DFT results

CsRbK2Au2P2 (space group #6)
functional: HSE06 hybrid DFT
mean separation ⟨d⟩ between rubidium and its 15 closest neighbors: 3.808 angstrom
mean separation ⟨d⟩ between cesium and its 15 closest neighbors: 3.810 angstrom